Calculated properties

Formula & Space group & Case & Theory & Remark & γ$_{surf}$ [J m⁻²] & experiment \\
\hline
titanium monosilicide (TiSi) & No. 65 & (010) slab, thickness t = 10.3 Å & PET-OMat-S (machine-learned potential) & - & 1.03 & - \\
CuCo & No. 194 & (10$\bar{1}$0) slab, thickness t = 8.6 Å & MEAM (force field) & - & 1.56 & - \\
CrGeTe2 & Pnnm & (001) surface, 6.1 Å film & LDA & - & 0.71 & - \\
CoPdGe & P4/nmm & (100) surface, 8.9 Å film & PBEsol & - & 1.84 & - \\
SiSe2 & I-42d & (110) surface, 6.3 Å film & WC & doubtful: it includes the strain energy of another functional's geometry & 0.57 & - \\
Ta2VC3 & C2/c & (010) surface, 4.6 Å film & PBE & doubtful: it includes the strain energy of another functional's geometry & 3.28 & - \\
dhcp cobalt & - & (0001) slab, thickness t = 9.9 Å & LDA & doubtful: it includes the strain energy of another functional's geometry & 2.71 & Co (phase not stated): mean surface energy = 1.95 J/m² (at melting point) \\
Mg$_2$AsI & No. 156 & (11$\bar{2}$0) slab, thickness t = 8.2 Å & PBEsol & - & 0.52 & - \\
tetragonal strontium titanate & No. 140 & (100) slab, thickness t = 8.2 Å & CHGNet 0.3.0+D3(BJ) (machine-learned potential) & - & 1.25 & - \\
w-boron nitride & - & (11$\bar{2}$0) slab, thickness t = 6.4 Å & PET-OMat-S (machine-learned potential) & - & 2.31 & - \\
wurtzite indium nitride & - & (11$\bar{2}$0) slab, thickness t = 8.8 Å & PBE & - & 1.25 & - \\
GeSi2N4 & P21/m & (010) surface, 4.4 Å film & LDA & doubtful: it includes the strain energy of another functional's geometry & 2.98 & - \\
InAl2BSb4 & R3m & (11-20) surface, 6.3 Å film & PBE & doubtful: it includes the strain energy of another functional's geometry & 0.29 & - \\
ordered Zn$_{0.5}$Cd$_{0.5}$Te & No. 122 & (110) slab, thickness t = 4.5 Å & PBEsol & - & 0.26 & - \\
NaCl-type barium telluride & - & (110) slab, thickness t = 4.9 Å & PBEsol & - & 0.47 & - \\
NiTeSe & No. 156 & (11$\bar{2}$0) slab, thickness t = 5.6 Å & LDA & - & 0.86 & - \\
PtHfSi & No. 216 & (110) slab, thickness t = 8.6 Å & PET-OMAD-S (machine-learned potential) & - & 2.15 & - \\
Sn$_2$Pb$_3$SeTe$_4$ & No. 107 & (100) slab, thickness t = 4.5 Å & PET-OMAD-S (machine-learned potential) & - & 0.24 & - \\
ZrSiC2 & Pmc21 & (010) surface, 6.2 Å film & PBEsol & doubtful: it includes the strain energy of another functional's geometry & 2.07 & - \\
ZrTi3N4 & C2/m & (010) surface, 4.6 Å film & PET-OMat-S (machine-learned potential) & - & 2.65 & - \\
matlockite (PbFCl) & P4/nmm & (100) surface, 10.2 Å film & revPBE & doubtful: it includes the strain energy of another functional's geometry & 0.13 & - \\
Ag & Fm-3m & (110) surface, 4.2 Å film & PBE & doubtful: it includes the strain energy of another functional's geometry & 0.84 & Ag (Fm-3m): mean surface energy = 1.14 J/m² (crystal-vapour) \\
hexagonal molybdenum disilicide & - & (11$\bar{2}$0) slab, thickness t = 6.1 Å & PBE & doubtful: it includes the strain energy of another functional's geometry & 2.10 & - \\
Cu$_2$SrN$_2$ & No. 10 & (110) slab, thickness t = 12.5 Å & r2SCAN & - & 0.02 & - \\
PdAu2 & I4/mmm & (001) surface, 11.8 Å film & PBE & - & 0.92 & - \\
lithium hafnate (Li$_2$HfO$_3$) & No. 15 & (010) slab, thickness t = 8.9 Å & MACE-MPA-0+D3(BJ) (machine-learned potential) & - & 2.84 & - \\
Ag$_2$KSbTe$_4$ & No. 121 & (100) slab, thickness t = 14.6 Å & SevenNet-l3i5 (machine-learned potential) & - & 0.12 & - \\
ordered Ga$_{0.2}$Al$_{0.8}$P & No. 119 & (100) slab, thickness t = 5.8 Å & MACE-MPA-0 (machine-learned potential) & - & 0.81 & - \\
Zr2NC & R-3m & (11-20) surface, 6.5 Å film & PW91 & - & 3.04 & - \\
CrCoSi$_2$ & No. 4 & (001) slab, thickness t = 4.5 Å & PBEsol & - & 2.50 & - \\
CoRh & No. 187 & (11$\bar{2}$0) slab, thickness t = 5.2 Å & PBEsol & - & 2.76 & - \\
orthorhombic zinc silicon nitride & No. 33 & (100) slab, thickness t = 7.9 Å & LDA & doubtful: it includes the strain energy of another functional's geometry & 2.42 & - \\